Computed values

r2SCAN+U predicts that CaMo2O(PO4)2 in Pnma has a V_zz at the Ca nucleus of 0.99 ×10²¹ V/m², an asymmetry parameter of the electric field gradient at Ca of 0.73, a Ca quadrupolar coupling magnitude of 0.977 MHz and a highest zero-field quadrupole resonance frequency of the Ca nuclei of 0.198 MHz.

r2SCAN+rVV10 gives monoclinic CaLaBr4 in C2/c, monoclinic a V_zz at the Ca nucleus of -1.06 ×10²¹ V/m², an asymmetry parameter of the electric field gradient at Ca of 0.14, a Ca quadrupolar coupling magnitude of 1.05 MHz, a highest zero-field quadrupole resonance frequency of the Ca nuclei of 0.224 MHz, a V_zz at the La nucleus of -7.92 ×10²¹ V/m² and an asymmetry parameter of the electric field gradient at La of 0.67.

r2SCAN+rVV10 predicts that CsNaSn2Br6 in R3 has a V_zz at the Cs nucleus of 4.18 ×10²¹ V/m², an asymmetry parameter of the electric field gradient at Cs of 0.00, a Cs quadrupolar coupling magnitude of 0.347 MHz, a highest zero-field quadrupole resonance frequency of the Cs nuclei of 0.074 MHz, a V_zz at the Na nucleus of 0.09 ×10²¹ V/m² and an asymmetry parameter of the electric field gradient at Na of 0.00.

r2SCAN+rVV10 predicts that triclinic C30H26F8S2 in P-1, triclinic has a V_zz at the S nucleus of 19.1 ×10²¹ V/m², an asymmetry parameter of the electric field gradient at S of 0.99, a S quadrupolar coupling magnitude of 32.1 MHz and a highest zero-field quadrupole resonance frequency of the S nuclei of 18.5 MHz.

r²SCAN gives tetragonal Ti5Tc4Cu in P4/mmm, tetragonal a V_zz at the Cu nucleus of -2.67 ×10²¹ V/m², an asymmetry parameter of the electric field gradient at Cu of 0.00, a Cu quadrupolar coupling magnitude of 14.2 MHz and a highest zero-field quadrupole resonance frequency of the Cu nuclei of 7.11 MHz.

r2SCAN+rVV10 gives monoclinic FrAlPo2 in C2/c, monoclinic a V_zz at the Po nucleus of -62.8 ×10²¹ V/m² and an asymmetry parameter of the electric field gradient at Po of 0.09.

r²SCAN gives tetragonal TiPt6In in P4/mmm, tetragonal a V_zz at the Ti nucleus of -0.14 ×10²¹ V/m², an asymmetry parameter of the electric field gradient at Ti of 0.00, a Ti quadrupolar coupling magnitude of 0.860 MHz, a highest zero-field quadrupole resonance frequency of the Ti nuclei of 0.184 MHz, a V_zz at the In nucleus of 2.80 ×10²¹ V/m² and an asymmetry parameter of the electric field gradient at In of 0.00.

r²SCAN gives monoclinic Zr2Ni2Zn3 in C2/m, monoclinic a V_zz at the Zr nucleus of -3.86 ×10²¹ V/m², an asymmetry parameter of the electric field gradient at Zr of 0.80, a Zr quadrupolar coupling magnitude of 16.4 MHz, a highest zero-field quadrupole resonance frequency of the Zr nuclei of 4.49 MHz, a V_zz at the Ni nucleus of 3.92 ×10²¹ V/m² and an asymmetry parameter of the electric field gradient at Ni of 0.53.